DFT results

| Crystal | Space group | Case | Functional | Result |
|---|---|---|---|---|
| Nb4S3Se5 | P3m1 | - | rev-vdW-DF2 | calculated Eg 0.00 eV |
| Cu2GeS3 | Imm2 | -2.25% uniaxial strain along [010], other dimensions held | TM | N(E) within ~0.2 eV of EF 0.081 states/eV per atom |